When SbB$_5$P$_6$ (space group #38) is calculated with optB86b-vdW, the average DOS within approximately ±0.4 eV of the Fermi level is 0.283 states/eV per atom.
We ran PBEsol on Pb3HfNb2O9 (space group Cmmm) (-3% biaxial strain in the (001) plane, other dimensions held) and found that its average DOS within approximately ±0.4 eV of the Fermi level is 0.290 states/eV per atom, its E$_{strain}$ is 39.48 meV/atom and its ⟨σ$_∥$⟩ (tension positive) is -16.68 GPa.
We ran PBEsol on W$_2$MoO$_9$ (space group #123) (under 8 GPa pressure) and found that its average DOS within approximately ±0.4 eV of the Fermi level is 0.204 states/eV per atom.
When TiMo$_3$S$_4$Se$_4$ (space group #25) ((010) in-plane biaxial strain of +1%) is calculated with r2SCAN (remark: doubtful: the average over energy may be far from the value at the Fermi level itself, and can even change the other way), the average DOS within approximately ±0.4 eV of the Fermi level is 0.289 states/eV per atom.
We ran LDA on CoNi3Si2 (space group Pmc21) and found that its average DOS within approximately ±0.4 eV of the Fermi level is 0.493 states/eV per atom.
When Mg14SnSb (space group Amm2) (-1.2% biaxial strain in the (001) plane) is calculated with AM05, the average DOS within approximately ±0.4 eV of the Fermi level is 0.415 states/eV per atom.
We ran PBE on Ba$_2$YTi$_3$O$_8$ (space group #123) and found that its average DOS within approximately ±0.4 eV of the Fermi level is 0.320 states/eV per atom.
When ZrTiNb$_4$N$_6$ (space group #5) ((001) in-plane biaxial strain of +1.6%) is calculated with rev-vdW-DF2, the average DOS within approximately ±0.4 eV of the Fermi level is 0.394 states/eV per atom.
We ran PBE+D3(BJ) on Zr2WMoS8 (space group P3m1) (-0.75% uniaxial strain along [1-100]) (remark: doubtful) and found that its average DOS within approximately ±0.4 eV of the Fermi level is 0.157 states/eV per atom.
When δ-MoN (space group P63mc) (-3% uniaxial strain along [1-100]) is calculated with optB88-vdW (remark: doubtful: the cells may differ in a second way, such as a distortion that only some of them made, so their differences needn't come from the stated change), the average DOS within approximately ±0.4 eV of the Fermi level is 0.419 states/eV per atom.
We ran LDA on ZnMnSeTe (space group R-3m) (spins alternating (10-10) planes) and found that its average DOS within approximately ±0.4 eV of the Fermi level is 0.618 states/eV per atom, its maximum spin magnetic moment on a single atom is 3.835 μ_B and its energy relative to the FM-initialized state is 48.81 meV per Mn atom.
We ran PBEsol on Ge$_7$C (space group #12) (ε$_{biax}$ = +2.25% in the (001) plane, all other strains zero) and found that its average DOS within approximately ±0.4 eV of the Fermi level is 0.135 states/eV per atom and its ⟨σ$_∥$⟩ (tension positive) is 4.061 GPa.
We ran LDA+SOC on MnAu (space group #221) and found that its average DOS within approximately ±0.4 eV of the Fermi level is 0.652 states/eV per atom and its maximum spin magnetic moment on a single atom is 3.591 μ_B. As measured, MnAu (phase not stated) has an ordered moment of 4.6 μB (for Mn, neutron diffraction).
When B2 WMo (space group #221) is calculated with PBE+rVV10L, the average DOS within approximately ±0.4 eV of the Fermi level is 0.540 states/eV per atom.
We ran PBEsol on Ni$_2$AuAg (space group #12) (NSP calculation) and found that its average DOS within approximately ±0.4 eV of the Fermi level is 1.123 states/eV per atom and its total energy minus that of the run with ferromagnetic starting moments is 5.14 meV per Ni atom.
When ZrTaCu$_2$ (space group #99) (under 2 GPa pressure) is calculated with PBE, the average DOS within approximately ±0.4 eV of the Fermi level is 0.870 states/eV per atom.